Relaxed structures from a DFT study of S substituting for Si at the coincidence interface of C54 TiSi2(001) with N-terminated wurtzite AlN(000-1)

They can include metastable forms and reference structures, such as a clean host or a free molecule. Learned potentials proposed many of the starting structures, and made any amorphous part.

A periodic cell (Al36N36SSi53Ti27), relaxed in r2SCAN with the first 30 atoms held:
153
Lattice="9.5153 0 0 4.7153 8.2648 0 1.3035 1.5472 25.1302" pbc="T T T"
N 5.257 5.02 20.749
N 11.582 5.033 20.733
N 3.676 2.253 20.753
N 8.428 5.037 20.828
N 9.986 7.765 20.846
N 6.824 7.767 20.883
N 6.841 2.275 20.965
N 10.032 2.282 20.958
N 13.161 7.754 20.977
Al 5.184 3.232 21.401
Al 11.701 3.245 21.384
Al 13.188 5.826 21.388
Al 6.824 5.908 21.403
Al 10.04 5.924 21.361
Al 8.422 8.72 21.412
Al 8.44 3.239 21.493
Al 11.546 8.679 21.51
Al 14.779 8.69 21.547
Si 3.765 4.089 23.588
Si 6.241 5.48 23.874
Si 10.752 5.456 23.879
Si 8.463 9.466 23.87
Ti 6.246 2.646 23.952
Ti 10.914 2.659 24.007
Si 8.569 3.918 23.984
Ti 8.534 6.824 24.014
Ti 13.298 6.858 23.999
Si 6.066 8.249 24.015
Si 11.073 8.272 23.987
Si 13.356 9.537 24.123
Ti 10.844 3.201 0.842
Si 3.648 1.812 0.892
Ti 6.079 3.21 0.947
Si 3.74 4.599 0.944
Ti 8.429 7.333 0.938
Si 1.4 0.47 0.95
Si 6.103 0.46 0.993
Si 8.448 1.809 1
Si 8.498 4.598 0.959
Si 6.016 5.949 0.981
Si 10.793 5.939 0.992
Ti 13.202 7.331 1.09
Si 3.753 0.486 3.071
Si 8.503 0.487 3.145
Si 1.289 1.836 3.068
Si 6.05 1.821 3.094
Ti 3.704 3.196 3.081
Ti 8.456 3.217 3.117
Si 6.109 4.602 3.101
Si 10.877 4.567 3.075
Si 3.656 5.907 3.14
Si 8.418 5.954 3.093
Ti 10.826 7.334 3.118
Ti 6.053 7.351 3.106
Ti 2.534 1.17 5.21
Ti 7.276 1.171 5.227
Si 4.944 2.571 5.218
Si 2.472 3.877 5.231
Si 7.24 3.912 5.234
Ti 4.894 5.287 5.249
Ti 9.648 5.273 5.218
Si 7.295 6.672 5.217
Si 12.05 6.679 5.234
Si 9.595 8.035 5.222
Si 9.699 2.526 5.252
Si 4.844 8.038 5.255
Si 7.264 2.553 7.349
Si 9.634 6.681 7.345
Si 7.265 8.001 7.294
Si 12.012 8.046 7.333
Ti 4.832 1.188 7.35
Si 2.59 2.6 7.382
Si 4.809 3.861 7.38
Si 9.656 3.911 7.376
Ti 7.262 5.304 7.392
Ti 12.057 5.296 7.368
Si 4.929 6.679 7.36
Ti 9.712 1.119 7.478
Si 10.733 8.756 9.329
Si 10.837 6.015 9.38
Si 8.258 1.822 9.463
Ti 10.743 3.017 9.532
Ti 6.155 3.312 9.54
Si 8.55 4.629 9.472
Ti 13.277 7.412 9.511
Si 3.787 4.686 9.639
Si 5.976 5.902 9.558
Ti 8.341 7.344 9.555
S 6.04 8.673 9.682
Si 3.774 2.125 9.888
Ti 11.733 8.72 11.518
Si 9.536 0.837 11.591
Ti 8.464 3.203 11.571
Si 7.259 5.574 11.563
Ti 9.815 5.791 11.565
Si 12.503 5.946 11.669
Si 9.056 8.647 11.686
Si 5.539 2.518 11.781
Si 11.336 3.707 11.794
N 5.283 8.691 13.332
N 3.636 5.909 13.424
N 6.776 5.903 13.356
N 8.436 8.682 13.436
N 5.247 3.109 13.473
N 2.101 3.196 13.508
N 8.437 3.151 13.63
N 9.951 5.941 13.679
N 11.647 8.63 13.65
Al 5.219 4.978 13.944
Al 6.837 7.743 13.911
Al 3.659 2.232 14.038
Al 10.019 2.241 14.043
Al 8.397 4.983 14.04
Al 13.219 7.742 14.025
Al 6.901 2.183 14.081
Al 11.545 5.052 14.09
Al 10.05 7.754 14.076
N 6.822 7.756 15.846
N 3.67 2.242 15.926
N 10.037 2.224 15.938
N 5.244 4.991 15.866
N 13.221 7.748 15.931
N 6.849 2.241 15.974
N 8.383 4.998 15.958
N 11.604 5.005 15.972
N 9.996 7.782 15.978
Al 2.086 3.161 16.494
Al 5.272 3.16 16.476
Al 8.432 3.162 16.494
Al 3.682 5.928 16.484
Al 6.821 5.93 16.463
Al 9.978 5.934 16.455
Al 5.259 8.668 16.518
Al 8.399 8.666 16.481
Al 11.604 8.672 16.496
N 5.276 3.17 18.37
N 8.443 3.164 18.422
N 11.595 3.166 18.379
N 6.83 5.948 18.361
N 9.995 5.938 18.358
N 13.19 5.947 18.372
N 8.394 8.674 18.375
N 11.603 8.684 18.429
N 14.756 8.687 18.432
Al 3.679 2.249 18.893
Al 5.258 5.013 18.894
Al 8.422 5.019 18.92
Al 11.588 5.021 18.865
Al 9.995 7.763 18.931
Al 6.855 2.256 18.99
Al 10.029 2.259 19.006
Al 6.825 7.764 18.98
Al 13.176 7.76 19.014

A periodic cell (Al36N36SSi53Ti27), relaxed in r2SCAN with the first 30 atoms held:
153
Lattice="9.5153 0 0 4.7153 8.2648 0 1.3035 1.5472 25.1302" pbc="T T T"
N 5.257 5.02 20.749
N 11.582 5.033 20.733
N 3.676 2.253 20.753
N 8.428 5.037 20.828
N 9.986 7.765 20.846
N 6.824 7.767 20.883
N 6.841 2.275 20.965
N 10.032 2.282 20.958
N 13.161 7.754 20.977
Al 5.184 3.232 21.401
Al 11.701 3.245 21.384
Al 13.188 5.826 21.388
Al 6.824 5.908 21.403
Al 10.04 5.924 21.361
Al 8.422 8.72 21.412
Al 8.44 3.239 21.493
Al 11.546 8.679 21.51
Al 14.779 8.69 21.547
Si 3.765 4.089 23.588
Si 6.241 5.48 23.874
Si 10.752 5.456 23.879
Si 8.463 9.466 23.87
Ti 6.246 2.646 23.952
Ti 10.914 2.659 24.007
Si 8.569 3.918 23.984
Ti 8.534 6.824 24.014
Ti 13.298 6.858 23.999
Si 6.066 8.249 24.015
Si 11.073 8.272 23.987
Si 13.356 9.537 24.123
Ti 10.828 3.17 0.841
Si 3.63 1.78 0.89
Ti 6.061 3.177 0.95
Si 3.721 4.567 0.943
Ti 8.412 7.302 0.939
Si 1.384 0.438 0.952
Si 6.087 0.429 0.995
Si 8.432 1.778 0.999
Si 8.481 4.568 0.96
Si 6 5.917 0.98
Si 10.777 5.91 0.989
Ti 13.184 7.299 1.09
Si 3.735 0.451 3.074
Si 8.47 0.453 3.14
Si 1.269 1.795 3.061
Si 6.025 1.78 3.1
Ti 3.688 3.158 3.08
Ti 8.429 3.184 3.117
Si 10.852 4.528 3.066
Si 6.087 4.56 3.109
Si 3.639 5.872 3.139
Si 8.386 5.919 3.098
Ti 6.032 7.311 3.105
Ti 10.801 7.292 3.118
Ti 2.493 1.097 5.218
Ti 7.247 1.113 5.238
Si 4.908 2.505 5.23
Si 9.66 2.471 5.222
Si 2.437 3.814 5.212
Ti 4.853 5.215 5.244
Ti 9.62 5.214 5.207
Si 7.261 6.614 5.239
Si 12.011 6.609 5.242
Si 4.809 7.98 5.23
Si 9.554 7.963 5.214
Si 7.202 3.857 5.261
Si 9.625 3.835 7.34
Si 9.597 6.601 7.326
Si 4.822 6.662 7.312
Si 7.16 7.982 7.345
Ti 4.83 1.086 7.352
Ti 9.624 1.086 7.395
Si 2.56 2.516 7.372
Si 7.234 2.476 7.384
Si 4.782 3.765 7.378
Ti 12.061 5.192 7.367
Si 11.969 7.971 7.355
Ti 7.171 5.27 7.47
Si 10.86 5.897 9.342
Si 10.752 8.644 9.367
Si 8.327 1.758 9.473
Ti 10.721 3.086 9.543
Ti 6.138 3.388 9.527
Si 8.619 4.568 9.459
Ti 8.317 7.241 9.509
Si 3.579 1.689 9.608
S 6.035 5.987 9.636
Ti 13.244 7.311 9.563
Si 6.103 8.751 9.567
Si 3.598 4.245 9.928
Ti 9.855 5.923 11.533
Si 9.627 0.8 11.569
Ti 8.402 3.173 11.571
Si 7.345 5.546 11.569
Ti 11.782 8.856 11.55
Si 12.56 5.987 11.699
Si 9.113 8.692 11.663
Si 5.563 2.638 11.789
Si 11.348 3.825 11.791
N 6.79 5.937 13.317
N 3.65 5.957 13.45
N 5.298 8.727 13.363
N 8.449 8.73 13.415
N 2.112 3.249 13.49
N 5.258 3.166 13.492
N 8.468 3.186 13.627
N 9.97 5.987 13.677
N 11.667 8.673 13.652
Al 6.859 7.781 13.899
Al 3.667 2.276 14.028
Al 10.041 2.274 14.044
Al 5.235 5.025 13.954
Al 8.427 5.016 14.034
Al 13.237 7.793 14.043
Al 6.918 2.228 14.076
Al 11.557 5.095 14.1
Al 10.061 7.799 14.065
N 6.838 7.778 15.839
N 3.678 2.272 15.919
N 10.053 2.254 15.939
N 5.258 5.026 15.871
N 13.229 7.779 15.944
N 6.862 2.273 15.971
N 8.395 5.027 15.95
N 11.613 5.034 15.979
N 10.007 7.815 15.973
Al 2.097 3.188 16.497
Al 5.282 3.188 16.471
Al 8.445 3.188 16.492
Al 3.692 5.957 16.489
Al 6.835 5.958 16.466
Al 9.988 5.966 16.454
Al 5.274 8.695 16.516
Al 8.409 8.693 16.476
Al 11.612 8.704 16.497
N 5.281 3.185 18.368
N 8.45 3.18 18.42
N 11.603 3.182 18.381
N 6.838 5.963 18.363
N 10 5.955 18.357
N 13.196 5.963 18.376
N 8.399 8.689 18.372
N 11.608 8.701 18.43
N 14.764 8.703 18.432
Al 3.685 2.263 18.893
Al 5.263 5.027 18.894
Al 8.428 5.033 18.921
Al 11.592 5.036 18.865
Al 9.999 7.778 18.931
Al 6.86 2.272 18.989
Al 10.035 2.273 19.005
Al 6.831 7.778 18.98
Al 13.182 7.775 19.013

A periodic cell (Al36N36SSi53Ti27), relaxed in r2SCAN with the first 30 atoms held:
153
Lattice="9.5153 0 0 4.7153 8.2648 0 1.3035 1.5472 25.1302" pbc="T T T"
N 5.257 5.02 20.749
N 11.582 5.033 20.733
N 3.676 2.253 20.753
N 8.428 5.037 20.828
N 9.986 7.765 20.846
N 6.824 7.767 20.883
N 6.841 2.275 20.965
N 10.032 2.282 20.958
N 13.161 7.754 20.977
Al 5.184 3.232 21.401
Al 11.701 3.245 21.384
Al 13.188 5.826 21.388
Al 6.824 5.908 21.403
Al 10.04 5.924 21.361
Al 8.422 8.72 21.412
Al 8.44 3.239 21.493
Al 11.546 8.679 21.51
Al 14.779 8.69 21.547
Si 3.765 4.089 23.588
Si 6.241 5.48 23.874
Si 10.752 5.456 23.879
Si 8.463 9.466 23.87
Ti 6.246 2.646 23.952
Ti 10.914 2.659 24.007
Si 8.569 3.918 23.984
Ti 8.534 6.824 24.014
Ti 13.298 6.858 23.999
Si 6.066 8.249 24.015
Si 11.073 8.272 23.987
Si 13.356 9.537 24.123
Ti 10.822 3.157 0.83
Si 1.378 0.424 0.943
Si 3.623 1.769 0.877
Ti 6.055 3.164 0.945
Si 3.713 4.551 0.934
Ti 8.405 7.286 0.929
Si 6.077 0.416 0.986
Si 8.427 1.762 0.995
Si 8.474 4.55 0.954
Si 5.995 5.901 0.975
Si 10.771 5.896 0.98
Ti 13.179 7.285 1.084
Si 3.727 0.433 3.048
Si 1.256 1.781 3.046
Si 10.84 4.509 3.048
Si 8.474 0.429 3.138
Si 6.023 1.767 3.086
Ti 3.68 3.14 3.063
Ti 8.422 3.166 3.104
Si 6.079 4.543 3.103
Si 3.637 5.85 3.126
Si 8.383 5.903 3.082
Ti 6.024 7.294 3.094
Ti 10.799 7.277 3.099
Ti 2.48 1.07 5.177
Ti 7.237 1.077 5.208
Si 9.647 2.442 5.216
Si 4.886 2.477 5.209
Si 2.428 3.805 5.174
Si 7.192 3.821 5.235
Ti 4.843 5.2 5.239
Ti 9.604 5.175 5.189
Si 7.246 6.587 5.216
Si 12.003 6.576 5.211
Si 4.8 7.933 5.246
Si 9.535 7.933 5.177
Ti 4.829 1.055 7.301
Si 7.244 2.432 7.344
Si 2.481 2.487 7.304
Ti 12.031 5.167 7.331
Si 9.626 6.567 7.292
Si 7.141 7.948 7.306
Si 11.987 7.912 7.305
Ti 9.618 1.051 7.392
Si 4.783 3.774 7.354
Si 9.599 3.809 7.357
Ti 7.192 5.223 7.391
Si 4.854 6.594 7.409
Si 3.515 1.769 9.331
Si 10.829 5.821 9.334
Si 10.78 8.619 9.324
Ti 8.383 7.25 9.428
Si 8.329 1.773 9.478
Ti 6.033 3.155 9.455
Si 8.488 4.562 9.476
Ti 10.712 3.043 9.556
Si 5.986 6.035 9.603
Ti 13.113 7.302 9.576
Si 6.059 8.547 9.578
Si 3.706 4.334 9.856
S 9.49 8.184 11.279
Ti 7.029 0.783 11.568
Si 9.636 0.814 11.577
Ti 8.471 3.18 11.62
Ti 9.78 5.765 11.56
Si 7.144 5.426 11.663
Si 12.6 5.941 11.703
Si 11.467 3.781 11.768
Si 5.87 3.157 11.857
N 6.795 5.953 13.415
N 5.277 8.726 13.37
N 5.289 3.244 13.534
N 2.151 3.256 13.489
N 3.643 5.981 13.453
N 9.976 5.986 13.633
N 11.619 8.718 13.582
N 8.523 3.202 13.679
N 8.415 8.741 13.854
Al 6.855 7.811 13.992
Al 13.2 7.829 14.038
Al 3.705 2.277 14.07
Al 6.938 2.268 14.105
Al 10.085 2.272 14.068
Al 8.428 5.037 14.087
Al 5.227 5.083 14.051
Al 11.555 5.094 14.111
Al 9.998 7.828 14.084
N 5.249 5.053 15.936
N 6.768 7.762 15.927
N 13.201 7.803 15.938
N 6.868 2.285 15.991
N 10.072 2.26 15.962
N 3.697 2.356 15.974
N 8.404 5.046 15.987
N 11.608 5.048 15.986
N 10.053 7.794 16.007
Al 8.406 8.713 16.343
Al 2.11 3.208 16.524
Al 5.288 3.212 16.511
Al 8.461 3.197 16.504
Al 6.83 5.973 16.513
Al 9.999 5.979 16.494
Al 13.191 5.984 16.511
Al 5.253 8.701 16.548
Al 11.606 8.713 16.531
N 8.4 8.698 18.331
N 5.293 3.196 18.398
N 8.454 3.186 18.431
N 11.6 3.194 18.404
N 6.842 5.962 18.398
N 10.002 5.957 18.385
N 13.19 5.978 18.392
N 11.609 8.713 18.454
N 14.75 8.712 18.457
Al 3.689 2.255 18.877
Al 5.263 5.036 18.899
Al 8.43 5.036 18.928
Al 11.592 5.042 18.875
Al 9.984 7.794 18.915
Al 6.864 2.281 18.997
Al 10.037 2.28 19.01
Al 6.842 7.793 18.962
Al 13.177 7.785 19.028

A periodic cell (Al36N36SSi53Ti27), relaxed in r2SCAN with the first 30 atoms held:
153
Lattice="9.5153 0 0 4.7153 8.2648 0 1.3035 1.5472 25.1302" pbc="T T T"
N 5.257 5.02 20.749
N 11.582 5.033 20.733
N 3.676 2.253 20.753
N 8.428 5.037 20.828
N 9.986 7.765 20.846
N 6.824 7.767 20.883
N 6.841 2.275 20.965
N 10.032 2.282 20.958
N 13.161 7.754 20.977
Al 5.184 3.232 21.401
Al 11.701 3.245 21.384
Al 13.188 5.826 21.388
Al 6.824 5.908 21.403
Al 10.04 5.924 21.361
Al 8.422 8.72 21.412
Al 8.44 3.239 21.493
Al 11.546 8.679 21.51
Al 14.779 8.69 21.547
Si 3.765 4.089 23.588
Si 6.241 5.48 23.874
Si 10.752 5.456 23.879
Si 8.463 9.466 23.87
Ti 6.246 2.646 23.952
Ti 10.914 2.659 24.007
Si 8.569 3.918 23.984
Ti 8.534 6.824 24.014
Ti 13.298 6.858 23.999
Si 6.066 8.249 24.015
Si 11.073 8.272 23.987
Si 13.356 9.537 24.123
Ti 10.848 3.212 0.837
Si 1.403 0.483 0.944
Si 3.652 1.826 0.881
Ti 6.085 3.224 0.935
Si 3.744 4.61 0.932
Ti 8.433 7.346 0.931
Si 6.106 0.473 0.983
Si 8.452 1.824 0.992
Si 8.501 4.612 0.954
Si 6.023 5.963 0.973
Si 10.801 5.952 0.982
Ti 13.208 7.347 1.079
Si 3.754 0.507 3.058
Si 8.506 0.502 3.128
Si 1.297 1.849 3.06
Si 6.062 1.839 3.076
Ti 3.712 3.211 3.062
Ti 8.463 3.234 3.102
Si 6.121 4.613 3.085
Si 10.879 4.578 3.055
Si 3.663 5.924 3.113
Si 8.412 5.977 3.087
Ti 10.827 7.347 3.097
Ti 6.059 7.365 3.094
Ti 2.54 1.179 5.207
Ti 7.291 1.208 5.208
Si 4.954 2.577 5.181
Si 9.705 2.558 5.22
Si 2.495 3.902 5.201
Si 7.252 3.937 5.224
Ti 4.906 5.311 5.203
Ti 9.657 5.306 5.181
Si 7.303 6.714 5.228
Si 12.068 6.71 5.192
Si 4.855 8.061 5.229
Si 9.6 8.065 5.192
Ti 4.862 1.21 7.32
Si 2.593 2.598 7.347
Si 4.893 3.89 7.311
Si 9.646 3.954 7.327
Ti 12.059 5.32 7.303
Si 4.946 6.705 7.316
Si 9.62 6.729 7.287
Si 11.986 8.076 7.297
Ti 9.697 1.165 7.391
Si 7.29 2.575 7.364
Ti 7.268 5.334 7.386
Si 7.234 8.059 7.392
Si 3.847 4.614 9.338
Si 10.831 6.055 9.323
Si 10.783 8.827 9.319
Ti 10.855 3.253 9.447
Ti 13.223 7.395 9.433
Si 8.405 1.829 9.479
Si 8.564 4.617 9.47
Ti 6.175 3.358 9.552
Si 6.031 6.103 9.561
Ti 8.487 7.35 9.56
Si 6.106 8.621 9.611
Si 3.67 2.051 9.843
S 12.132 6.429 11.289
Ti 11.812 8.852 11.546
Ti 8.419 3.192 11.624
Si 7.261 5.561 11.569
Ti 9.852 5.637 11.56
Si 9.736 0.936 11.669
Si 9.03 8.713 11.684
Si 5.474 2.579 11.774
Si 11.026 3.184 11.852
N 6.803 5.9 13.363
N 5.259 8.671 13.418
N 8.44 8.663 13.428
N 2.066 3.135 13.541
N 5.226 3.107 13.488
N 9.991 5.899 13.599
N 11.631 8.643 13.617
N 8.38 3.152 13.686
N 3.67 5.894 13.903
Al 6.824 7.728 13.944
Al 5.231 4.982 14.027
Al 3.653 2.217 14.065
Al 6.853 2.186 14.129
Al 9.952 2.221 14.118
Al 8.405 4.983 14.068
Al 11.599 5.021 14.118
Al 10.06 7.719 14.082
Al 13.193 7.71 14.098
N 3.666 2.23 15.948
N 6.82 7.745 15.873
N 6.833 2.223 16.009
N 10.017 2.216 15.991
N 5.322 4.943 15.951
N 8.401 5.001 15.975
N 11.547 4.953 16.016
N 9.998 7.756 15.974
N 13.196 7.805 16.003
Al 3.683 5.911 16.339
Al 2.068 3.142 16.527
Al 5.273 3.146 16.522
Al 8.419 3.158 16.518
Al 6.839 5.919 16.504
Al 9.985 5.913 16.498
Al 8.399 8.65 16.494
Al 11.596 8.667 16.543
Al 5.248 8.664 16.553
N 13.19 5.938 18.326
N 5.272 3.155 18.405
N 8.435 3.162 18.441
N 11.595 3.151 18.406
N 6.842 5.947 18.392
N 9.994 5.937 18.387
N 8.398 8.665 18.385
N 11.59 8.68 18.46
N 14.76 8.681 18.461
Al 11.604 5.02 18.848
Al 3.677 2.24 18.9
Al 5.245 5.016 18.876
Al 8.423 5.016 18.933
Al 9.992 7.758 18.945
Al 6.849 2.251 19.004
Al 10.026 2.253 19.013
Al 13.175 7.736 18.99
Al 6.827 7.76 18.987

A periodic cell (Al36N36SSi53Ti27), relaxed in r2SCAN with the first 30 atoms held:
153
Lattice="9.5153 0 0 4.7153 8.2648 0 1.3035 1.5472 25.1302" pbc="T T T"
N 5.257 5.02 20.749
N 11.582 5.033 20.733
N 3.676 2.253 20.753
N 8.428 5.037 20.828
N 9.986 7.765 20.846
N 6.824 7.767 20.883
N 6.841 2.275 20.965
N 10.032 2.282 20.958
N 13.161 7.754 20.977
Al 5.184 3.232 21.401
Al 11.701 3.245 21.384
Al 13.188 5.826 21.388
Al 6.824 5.908 21.403
Al 10.04 5.924 21.361
Al 8.422 8.72 21.412
Al 8.44 3.239 21.493
Al 11.546 8.679 21.51
Al 14.779 8.69 21.547
Si 3.765 4.089 23.588
Si 6.241 5.48 23.874
Si 10.752 5.456 23.879
Si 8.463 9.466 23.87
Ti 6.246 2.646 23.952
Ti 10.914 2.659 24.007
Si 8.569 3.918 23.984
Ti 8.534 6.824 24.014
Ti 13.298 6.858 23.999
Si 6.066 8.249 24.015
Si 11.073 8.272 23.987
Si 13.356 9.537 24.123
Ti 10.867 3.26 0.835
Si 1.423 0.527 0.937
Si 3.671 1.872 0.879
Ti 6.108 3.272 0.941
Si 3.762 4.659 0.933
Si 8.524 4.665 0.947
Ti 8.455 7.395 0.925
Si 6.126 0.521 0.983
Si 8.476 1.866 0.986
Si 6.044 6.013 0.97
Si 10.816 6.003 0.985
Ti 13.23 7.393 1.08
Si 1.314 1.91 3.042
Si 3.784 0.562 3.05
Si 8.531 0.563 3.12
Si 6.074 1.896 3.081
Ti 3.726 3.271 3.058
Ti 8.475 3.295 3.082
Si 10.893 4.642 3.059
Si 6.13 4.679 3.088
Si 3.686 5.984 3.129
Si 8.438 6.031 3.079
Ti 6.084 7.422 3.088
Ti 10.85 7.408 3.104
Ti 2.58 1.286 5.177
Ti 7.327 1.293 5.198
Si 4.977 2.694 5.188
Si 9.736 2.676 5.179
Si 2.529 4.014 5.209
Si 7.298 4.045 5.208
Ti 4.939 5.402 5.232
Ti 9.691 5.418 5.2
Si 7.344 6.797 5.206
Si 12.099 6.785 5.212
Si 4.9 8.139 5.209
Si 9.635 8.149 5.207
Ti 4.889 1.327 7.304
Ti 9.727 1.299 7.296
Si 2.609 2.711 7.319
Si 7.258 2.717 7.284
Si 9.677 4.055 7.318
Si 4.989 6.841 7.327
Si 7.309 8.163 7.333
Si 12.035 8.177 7.285
Si 4.868 3.991 7.384
Ti 7.298 5.436 7.378
Ti 12.101 5.432 7.363
Si 9.681 6.817 7.36
Si 6.112 0.705 9.284
Si 8.478 2.028 9.304
Si 1.528 0.63 9.359
Ti 10.855 3.384 9.433
Ti 13.283 7.536 9.432
Si 8.622 4.792 9.462
Si 10.926 6.257 9.456
Ti 6.215 3.464 9.561
Si 3.881 4.809 9.559
Si 6.082 6.235 9.557
Ti 8.514 7.476 9.597
Si 3.603 2.236 10.097
S 8.993 0.831 11.219
Ti 8.421 3.215 11.516
Ti 11.44 8.226 11.518
Si 7.261 5.556 11.565
Ti 9.866 5.649 11.618
Si 5.471 2.462 11.745
Si 12.554 5.8 11.715
Si 11.56 3.578 11.79
Si 8.909 8.632 11.769
N 6.792 5.838 13.368
N 5.261 3.019 13.473
N 2.094 3.106 13.523
N 3.657 5.836 13.464
N 8.396 8.61 13.499
N 8.418 3.058 13.56
N 11.585 8.527 13.603
N 9.949 5.832 13.668
N 5.24 8.602 13.781
Al 5.239 4.909 13.963
Al 6.776 7.681 14.012
Al 6.892 2.087 14.088
Al 9.997 2.13 14.085
Al 3.657 2.164 14.079
Al 8.375 4.888 14.055
Al 11.559 4.967 14.115
Al 10.005 7.66 14.115
Al 13.205 7.692 14.085
N 5.247 4.934 15.885
N 6.861 7.667 15.94
N 3.666 2.189 15.957
N 6.849 2.173 15.977
N 10.019 2.228 15.99
N 8.379 4.927 15.964
N 11.598 4.946 15.988
N 9.981 7.714 15.998
N 13.143 7.675 15.998
Al 5.241 8.617 16.423
Al 2.074 3.114 16.523
Al 5.273 3.107 16.489
Al 8.426 3.107 16.532
Al 3.671 5.873 16.506
Al 6.827 5.868 16.5
Al 9.972 5.869 16.477
Al 8.395 8.607 16.52
Al 11.583 8.61 16.539
N 5.278 3.137 18.38
N 8.43 3.133 18.448
N 11.597 3.137 18.402
N 6.832 5.904 18.388
N 9.991 5.902 18.373
N 13.189 5.905 18.391
N 8.399 8.647 18.404
N 14.749 8.656 18.409
N 11.588 8.656 18.456
Al 3.679 2.223 18.899
Al 5.256 4.981 18.9
Al 8.418 4.987 18.933
Al 11.587 4.99 18.873
Al 9.989 7.734 18.944
Al 6.848 2.228 19.005
Al 10.026 2.218 18.994
Al 6.811 7.74 18.966
Al 13.181 7.735 18.996

A periodic cell (Al36N36SSi53Ti27), relaxed in r2SCAN with the first 30 atoms held:
153
Lattice="9.5153 0 0 4.7153 8.2648 0 1.3035 1.5472 25.1302" pbc="T T T"
N 5.257 5.02 20.749
N 11.582 5.033 20.733
N 3.676 2.253 20.753
N 8.428 5.037 20.828
N 9.986 7.765 20.846
N 6.824 7.767 20.883
N 6.841 2.275 20.965
N 10.032 2.282 20.958
N 13.161 7.754 20.977
Al 5.184 3.232 21.401
Al 11.701 3.245 21.384
Al 13.188 5.826 21.388
Al 6.824 5.908 21.403
Al 10.04 5.924 21.361
Al 8.422 8.72 21.412
Al 8.44 3.239 21.493
Al 11.546 8.679 21.51
Al 14.779 8.69 21.547
Si 3.765 4.089 23.588
Si 6.241 5.48 23.874
Si 10.752 5.456 23.879
Si 8.463 9.466 23.87
Ti 6.246 2.646 23.952
Ti 10.914 2.659 24.007
Si 8.569 3.918 23.984
Ti 8.534 6.824 24.014
Ti 13.298 6.858 23.999
Si 6.066 8.249 24.015
Si 11.073 8.272 23.987
Si 13.356 9.537 24.123
Ti 10.83 3.18 0.844
Si 3.634 1.791 0.892
Si 3.722 4.578 0.945
Ti 8.415 7.314 0.938
Si 1.387 0.449 0.955
Si 6.092 0.439 0.997
Si 8.434 1.783 0.999
Ti 6.065 3.188 0.952
Si 8.484 4.58 0.961
Si 6.003 5.934 0.979
Si 10.778 5.921 0.991
Ti 13.188 7.309 1.091
Si 3.727 0.466 3.076
Si 8.479 0.461 3.15
Si 1.268 1.805 3.071
Si 6.024 1.799 3.104
Ti 3.683 3.17 3.082
Ti 8.433 3.193 3.108
Si 10.854 4.54 3.072
Si 6.073 4.581 3.102
Si 3.636 5.881 3.14
Si 8.383 5.936 3.094
Ti 6.025 7.326 3.115
Ti 10.798 7.308 3.122
Ti 2.497 1.125 5.227
Ti 7.247 1.125 5.234
Si 4.899 2.534 5.241
Si 9.664 2.488 5.24
Si 2.435 3.827 5.226
Si 7.209 3.902 5.202
Ti 9.614 5.234 5.206
Si 12.019 6.621 5.234
Si 7.26 6.65 5.236
Si 9.552 8 5.217
Ti 4.853 5.247 5.258
Si 4.806 7.994 5.269
Si 7.162 2.565 7.271
Si 9.595 3.877 7.346
Si 9.602 6.627 7.322
Si 11.918 7.96 7.324
Ti 4.814 1.134 7.367
Si 2.529 2.534 7.399
Si 4.765 3.824 7.411
Ti 12.04 5.221 7.367
Ti 7.2 5.259 7.39
Si 4.858 6.652 7.407
Si 7.167 7.987 7.369
Ti 9.592 1.111 7.467
Si 10.833 5.897 9.35
Si 10.675 8.597 9.365
S 8.318 1.765 9.52
Ti 10.653 3.034 9.541
Ti 6.176 3.275 9.511
Si 8.541 4.699 9.47
Ti 8.377 7.286 9.535
Ti 13.165 7.409 9.543
Si 5.988 6.016 9.579
Si 6.113 8.556 9.615
Si 3.556 1.781 9.682
Si 3.779 4.55 9.759
Ti 8.44 3.147 11.524
Ti 9.842 5.856 11.545
Ti 11.794 8.858 11.53
Si 9.654 0.78 11.634
Si 7.289 5.563 11.564
Si 12.527 5.979 11.677
Si 9.095 8.688 11.674
Si 5.532 2.59 11.764
Si 11.376 3.775 11.751
N 3.652 5.941 13.422
N 6.806 5.918 13.356
N 5.311 8.696 13.395
N 8.458 8.706 13.425
N 5.261 3.148 13.468
N 2.119 3.223 13.47
N 8.465 3.173 13.591
N 11.668 8.656 13.627
N 9.969 5.966 13.669
Al 5.238 5.009 13.943
Al 6.871 7.755 13.923
Al 3.673 2.258 14.023
Al 10.04 2.263 14.032
Al 8.42 4.998 14.031
Al 13.235 7.769 14.039
Al 6.918 2.216 14.06
Al 11.559 5.07 14.079
Al 10.068 7.778 14.07
N 10.052 2.245 15.93
N 3.682 2.26 15.914
N 5.257 5.011 15.864
N 8.4 5.009 15.95
N 6.844 7.767 15.854
N 13.227 7.765 15.939
N 6.866 2.26 15.958
N 11.617 5.019 15.963
N 10.013 7.8 15.972
Al 9.992 5.949 16.45
Al 2.099 3.177 16.491
Al 5.285 3.176 16.467
Al 8.447 3.176 16.493
Al 3.692 5.943 16.485
Al 6.838 5.942 16.464
Al 5.274 8.685 16.511
Al 8.415 8.682 16.479
Al 11.616 8.692 16.498
N 5.284 3.178 18.364
N 8.45 3.172 18.42
N 11.604 3.175 18.376
N 10.003 5.947 18.354
N 6.839 5.954 18.361
N 13.197 5.955 18.373
N 8.403 8.683 18.373
N 11.609 8.695 18.429
N 14.764 8.696 18.429
Al 3.687 2.257 18.893
Al 5.264 5.02 18.893
Al 8.43 5.026 18.92
Al 11.594 5.029 18.866
Al 10.002 7.771 18.931
Al 6.861 2.265 18.991
Al 10.037 2.266 19.005
Al 6.832 7.771 18.978
Al 13.184 7.769 19.012
